Simulation summary

TiAlC<sub>2</sub> (No. 187) by HSE06 (remark: without LO-TO splitting) => highest-frequency Γ mode without LO–TO splitting 650 cm⁻¹
CrB<sub>4</sub> (No. 71) by MACE-MPA-0 (machine-learned potential) (remark: without LO-TO splitting) => highest-frequency Γ mode without LO–TO splitting 877 cm⁻¹
Ti4InMgC2 (P-6m2) by GGA-PBEsol (remark: without LO-TO splitting) => highest-frequency Γ mode without LO–TO splitting 648 cm⁻¹
LuCoH<sub>6</sub> (No. 166), under biaxial strain of +0.75% in the (0001) plane by GGA-PBEsol (remark: without LO-TO splitting) => highest-frequency Γ mode without LO–TO splitting 2008 cm⁻¹
Rb<sub>2</sub>PdH<sub>6</sub> (No. 225), [110] axis strained uniaxially by -0.8% by r²SCAN (remark: without LO-TO splitting) => highest-frequency Γ mode without LO–TO splitting 1968 cm⁻¹
Ba<sub>2</sub>AgAuO<sub>4</sub> (No. 12) by PBE0+SOC (remark: without LO-TO splitting) => highest-frequency Γ mode without LO–TO splitting 581 cm⁻¹
Ge<sub>3</sub>Sn<sub>3</sub>Se<sub>2</sub>Te<sub>4</sub> (No. 12) by GGA-PBEsol (remark: without LO-TO splitting) => highest-frequency Γ mode without LO–TO splitting 150 cm⁻¹
CuBC<sub>4</sub>N<sub>4</sub> (No. 215), under biaxial strain of -1.6% in the (001) plane by r2SCAN+D4 (remark: without LO-TO splitting) => highest-frequency Γ mode without LO–TO splitting 2322 cm⁻¹
Cu2GaSi (P4/mmm) by GGA-PBEsol (remark: without LO-TO splitting) => highest-frequency Γ mode without LO–TO splitting 251 cm⁻¹
Hg<sub>3</sub>ZnSeTe<sub>3</sub> (No. 25), under biaxial strain of +1.6% in the (001) plane by GAM (remark: without LO-TO splitting) => highest-frequency Γ mode without LO–TO splitting 142 cm⁻¹
AgSbO3 (C2/m) by r²SCAN (remark: without LO-TO splitting) => highest-frequency Γ mode without LO–TO splitting 658 cm⁻¹
Na<sub>2</sub>ZnHfSeS<sub>3</sub> (No. 8) by GGA-PBEsol (remark: without LO-TO splitting) => highest-frequency Γ mode without LO–TO splitting 359 cm⁻¹